DFT results

Calculations on IrSe2 in R-3m with rev-vdW-DF2 (remark: doubtful: the average over energy may be far from the value at the Fermi level itself, and can even change the other way) yield a density of states within about 0.2 eV of the Fermi energy of 0.932 states/eV per atom.
With PBEsol, we obtain for SnNi$_2$PtSc$_4$ in R$\bar{3}$m, #166 a density of states within about 0.2 eV of the Fermi energy of 0.717 states/eV per atom, a Hill-averaged shear modulus G$_H$ of 32.36 GPa, an E$_{Hill}$ of 88.73 GPa, an elastic constant C$_{11}$ of 159.1 GPa, an elastic constant C$_{12}$ of 103.9 GPa and an elastic constant C$_{13}$ of 81.94 GPa.
With LDA, we obtain for YAg2Al2 in I4/mmm a density of states within about 0.2 eV of the Fermi energy of 0.524 states/eV per atom.
With WC, we obtain for Ba4Ga3Ge in Pmm2 a density of states within about 0.2 eV of the Fermi energy of 0.968 states/eV per atom.